Simulation summary

Calculations on a platinum adatom on copper (100) with transition-state theory on RPBE with r2SCAN+rVV10's prefactor (remark: the same calculation in r2SCAN+rVV10 missed its lab check on barriers; the prefactor is assumed, and may be tenfold off) yield an exchange rate per path with a surface atom at 25 °C of 2.7 s⁻¹, an exchange rate per path with a surface atom at 100 °C of 680 s⁻¹, an exchange rate per path with a surface atom at 250 °C of 380000 s⁻¹ and an exchange rate per path with a surface atom at 400 °C of 1.3e+07 s⁻¹.